Calculated properties

- tetragonal IrNiSi2Y in I-4m2: r2SCAN meta-GGA C11 264 GPa, C12 90.4 GPa, C13 117 GPa, C33 278 GPa, C44 102 GPa, C66 76.1 GPa
- Sc2Nb3Ge4 in Pnma: r2SCAN meta-GGA C11 277 GPa, C12 71.2 GPa, C13 80.2 GPa, C22 282 GPa, C23 89.1 GPa, C33 262 GPa
- monoclinic Cu2Ni2Zn in C2/m: r2SCAN meta-GGA C46 -1.6 GPa
- orthorhombic BrClSn in Pnma: r²SCAN+rVV10 C44 16.3 GPa, C55 12.7 GPa, C66 10.2 GPa
- tetragonal AlCo2Si in P4/mmm: r2SCAN meta-GGA C11 347 GPa, C12 150 GPa, C13 155 GPa, C33 310 GPa, C44 147 GPa, C66 143 GPa
- cubic Al16Hf6Ni7 in Fm-3m: r2SCAN meta-GGA C11 267 GPa, C12 85.8 GPa, C44 117 GPa
- orthorhombic Ag6GaZn5 in Cmmm: r2SCAN meta-GGA C44 60.6 GPa, C55 61.1 GPa, C66 7.6 GPa
- K4MnCl6 in Im-3m: r²SCAN+U+rVV10 C11 31.0 GPa, C12 7.7 GPa, C44 9.5 GPa
- rhombohedral Fe9Hf2Y in R-3m: r2SCAN meta-GGA C11 262 GPa, C12 79.5 GPa, C13 91.3 GPa, C33 278 GPa, C44 76.8 GPa, C14 9.4 GPa
- Y2ScZn3 in P4/mmm: r2SCAN meta-GGA C11 103 GPa, C12 52.4 GPa, C13 54.1 GPa, C33 108 GPa, C44 54.4 GPa, C66 57.7 GPa
- monoclinic FeY3Zn in C2/m: r2SCAN meta-GGA C46 9.8 GPa
- triclinic C22H18N4O4 in P-1: r²SCAN+rVV10 C11 19.6 GPa, C12 10.5 GPa, C13 11.9 GPa, C22 33.1 GPa, C23 16.4 GPa, C33 42.6 GPa
- Zr2Co12Si7 in P-6: r2SCAN meta-GGA C11 320 GPa, C12 154 GPa, C13 151 GPa, C33 299 GPa, C44 129 GPa
- triclinic Ge2MgO5 in P-1: r2SCAN meta-GGA C44 100 GPa, C55 92.0 GPa, C66 88.2 GPa, C14 12.5 GPa, C15 33.2 GPa, C16 -41.9 GPa
- hexagonal Al3Ba2Ca3Ge4 in P-62m: r2SCAN meta-GGA C11 73.6 GPa, C12 36.0 GPa, C13 15.4 GPa, C33 110 GPa, C44 25.3 GPa
- C9H7BrCuN3O2 in P-1: r²SCAN+rVV10 C11 32.4 GPa, C12 18.0 GPa, C13 27.6 GPa, C22 24.5 GPa, C23 27.1 GPa, C33 59.8 GPa